First-principles data

We ran LAK on r2SCAN geometries on an O atom (bonded to 2 In and 1 Ga; 3.22 Å from the defect) at an O vacancy (charge 0; the missing O was bonded to 1 In and 2 Ga; nearest metals Ga at 1.5 Å, In at 1.9 Å, Ga at 2.4 Å, Ga at 3.3 Å and Ga at 3.7 Å) in a-InGaZnO (In:Ga:Zn = 2:3:1) (remark: such values missed their lab check; a learned potential made the glass) and found that its ¹⁷O NMR quadrupolar coupling parameter C_Q is 4.57 MHz.
When the etch step (*O)3SiF + H(g) → (*O)2SiF• + *OH (H• breaking the Si-O back bond, from the O side) on (101) surface of α-cristobalite SiO2 with 4.9 fluorine atoms per square nanometer (periodic slab with a lateral area of 1.63 nm²) is calculated with HSE06-D3(BJ)//r2SCAN+rVV10 with a ωB97M-V cluster correction (remark: r2SCAN+rVV10 missed its lab check on barriers; a lower path may exist; semilocal DFT tends to lower or remove radicals' barriers), the activation barrier relative to the adsorbed reactants is 1.89 eV, the transition-state energy relative to the separated reactants is 1.90 eV, the reverse activation barrier is 0.68 eV and the effective activation energy E_a,eff (greatest rise from any state to any later state) is 1.90 eV.
We ran HSE06 on Bi on Si's site next to Pt on Si's site in diamond cubic Si in Fd-3m (charge 0, spin 1/2, about Cs symmetry, nucleus: Si with 4 Si at 2.34 to 2.36 Å, 3.61 Å from the atom with the most spin, mean of 2 alike) (remark: the ground state is unsure; the isotropic part lacks core polarization) and found that its eigenvalue of A(²⁹Si) closest to zero is -12.9 MHz, its middle principal silicon-29 HFC value by magnitude is -13.5 MHz and its ²⁹Si A-tensor eigenvalue of greatest magnitude is -20.7 MHz.
When an interstitial H atom in amorphous InGaSnZnO of composition In:Ga:Sn:Zn = 2:1:1:2 (18 sites able to capture electrons sampled, E_F − E_CBM = 0) is calculated with DD-PBE0 (remark: a learned potential made the glass; not checked against measurements), the fraction of sites for which q = +1 is the stable charge state is 89 % and the fraction of sites for which q = -1 is the stable charge state is 11 %.
We ran HSE06-D3//r2SCAN+rVV10 on ClF3 on fluorinated bixbyite Y2O3(111) (3.1 bridging F/nm²) (non-dissociative adsorption, θ = 0.52 nm⁻²) (remark: not checked against measurements; at best metastable, as a reacted form is lower in r2SCAN+rVV10) and found that its E_ad (negative values indicate attraction to the surface) is -1.82 eV.
When GaMe3 adsorbed on hydroxylated α-Al2O3(1-102), with 4.1 terminal OH and 4.1 bridging OH per nm² (non-dissociative adsorption, θ = 0.82 nm⁻²) is calculated with ωB97M-V//r2SCAN+rVV10 (remark: not checked against measurements), the E_ad (negative values indicate attraction to the surface) is -1.32 eV.
When an ordered alloy formed by replacing 1 out of every 16 W atoms with Mg in tungsten (W) in No. 229 (neutral W15Mg supercell, space group Pm-3m, uniaxial tension along [100], transverse stresses relaxed) is calculated with r²SCAN (remark: not checked against measurements; earlier instabilities weren't tested), the ideal tensile strength (first maximum of the true stress) is 27.9 GPa, the ε_eng at peak tensile stress is 15 % and the change in ideal tensile strength relative to the pure host is -13.7 %.
When a Si dangling bond backed by three C near the nitrided SiO2/4H-SiC interface on the polar faces (0.7 Å into the 4H-SiC from interface 1, the Si face, (0001), of 4H-SiC against nitrided SiO2, total charge 0, reaction: Si-H + HF → Si-F + H2) is calculated with r²SCAN (remark: one path at one site in one model; not checked against measurements), the ΔE‡ (forward) is 1.67 eV.
We ran r2SCAN+rVV10 on the etch step (*Ge)2(*GeH)Ge• + SF4(g) → (*Ge)2(*GeH)GeF + SF3(g) (the dangling bond taking F from SF4) on H-terminated Ge(100)-(2×1) (one H per dimer atom) (periodic slab with a lateral area of 1.28 nm²) (remark: this method missed its lab check on barriers; semilocal DFT tends to lower or remove radicals' barriers) and found that its activation barrier relative to the adsorbed reactants is 0.49 eV, its transition-state energy relative to the separated reactants is -0.02 eV, its transition-state energy relative to the adsorbed products is 1.19 eV and its overall activation barrier including desorption (largest uphill energy difference from any state to a later one) is 0.49 eV.
We ran PBEsol on HSE06 geometries on a B_Si-Sc_Si pair in 4H-silicon carbide (4H polytype, charge -1, spin 1/2, on the hexagonal site of Si and the quasi-cubic site of Si, about Cs symmetry, nucleus: Si with 4 C at 1.87 to 1.89 Å, 4.53 Å from the atom with the most spin, mean of 2 alike) and found that its local spin population from Voronoi analysis is 0.010 electrons.
When an Al_La-F_O pair in hexagonal lanthanum oxide in No. 164 (charge 0, spin 1/2, on the O site with 6 La at a mean 2.73 Å, about C1 symmetry, nucleus: La with 7 O at 2.33 to 2.74 Å, 3.86 Å from the atom with the most spin) is calculated with HSE06 (remark: the cell is far too small for this state), the local spin population from Voronoi analysis is 0.005 electrons, the d-orbital spin population in the atom's PAW sphere is 0.003 electrons and the f-orbital spin population in the atom's PAW sphere is 0.002 electrons.
We ran binary-encounter-Bethe (BEB) theory on G0W0 levels//ωB97X-D3(BJ) on gaseous CuF2 (name: copper difluoride) (remark: not checked against measurements) and found that its electron-impact ionization rate constant (Maxwellian EEDF, T_e = 2 eV) is 2.4e-17 m³/s, its electron-impact ionization rate constant (Maxwellian EEDF, T_e = 3 eV) is 3.5e-16 m³/s, its electron-impact ionization rate constant (Maxwellian EEDF, T_e = 5 eV) is 3.6e-15 m³/s and its electron-impact ionization rate constant (Maxwellian EEDF, T_e = 10 eV) is 2.5e-14 m³/s.